compound & symmetry & case & functional & remark & result \\
\hline
Mg1 O1 & - & complex formed by a N atom occupying an O lattice site and a Sc atom occupying a Mg lattice site, charge 0, atom: Sc with 1 N at 2.00 Å and 5 O at 2.14 to 2.22 Å, part of the defect & PBEsol ΔSCF on r2SCAN geometries & such values missed their lab check, which had only other elements & Sc 2p BE shift referenced to the scandium-on-magnesium defect with charge +1 -1.44 eV \\
Al1 N1 & - & complex formed by a Sc atom occupying an Al lattice site and the Al vacancy, charge -3, atom: Sc with 5 N at 1.94 to 2.65 Å, part of the defect & PBEsol ΔSCF on r2SCAN geometries & such values missed their lab check, which had only other elements & Sc 2p BE shift referenced to the scandium-on-aluminum defect with charge 0 -1.62 eV \\
cubic Sc2O3 & No. 206 & complex formed by a H interstitial defect and a H interstitial defect, charge 0, atom: Sc with 6 O at 2.10 to 2.18 Å and 2 H at 2.22 to 2.28 Å, 2.2 Å from the defect & PBEsol ΔSCF on r2SCAN geometries & such values missed their lab check, which had only other elements & Sc 2p BE shift referenced to the same crystallographic site in the pristine host 0.14 eV; Sc 2p binding energy minus its site-averaged value in the defect-free lattice 0.21 eV \\
Ga1 N1 & - & complex formed by a Sc atom occupying a Ga lattice site and a Li interstitial defect, charge +1, atom: Sc with 4 N at 2.05 to 2.08 Å, part of the defect & HSE06 ΔSCF on r2SCAN geometries & such values missed their lab check, which had only other elements & Sc 2p BE shift referenced to the scandium-on-gallium defect with charge 0 0.46 eV \\